Calculated properties

Within PBE, ScNbMnCo (P4mm) (on the lattice of ScVMnCo) is found to have a mean magnitude of the group velocity on the Fermi surface of 2.836 10⁵ m/s.
HfZrN2 (P-6m2, #187) was studied in r²SCAN (remark: doubtful), where its mean magnitude of the group velocity on the Fermi surface equals 4.678 10⁵ m/s.